Computed values

When a neutral F interstitial in Ta2F (Fmmm) (36-atom cell, Ta-rich) is calculated with PBEsol, the defect formation enthalpy ΔHf is -0.9 eV.

When V_Te[0] (site 2 of 6) in Sb₂STe₂ (P3m1, No. 156) (45-site supercell, all Δμ = 0 relative to the elemental phases) is calculated with PET-OMat-S+D3(BJ) (machine-learned potential) (remark: doubtful: the cells may differ in a second way, such as a distortion that only some of them made, so their differences needn't come from the stated change), the defect formation enthalpy ΔHf is 1.5 eV.

When V_Se[0] in Zn₄SeS₃ (P4̄3m, No. 215) (32-site supercell, all Δμ = 0 relative to the elemental phases) is calculated with LDA (remark: doubtful: it includes the strain energy of another functional's geometry), the defect formation enthalpy ΔHf is 4.1 eV.

When V_Ru[0] in RuGe (Pm3̄m, No. 221) (Ru-rich limit, 32-atom supercell) is calculated with LAK (remark: doubtful: it includes the strain energy of another functional's geometry), the defect formation enthalpy ΔHf is 1.4 eV.